{"formula": "calcium mercury titanium oxide (CaHgTi₂O₆)", "sg": "R3, rhombohedral", "xc": "r²SCAN", "K0 [GPa]": 154}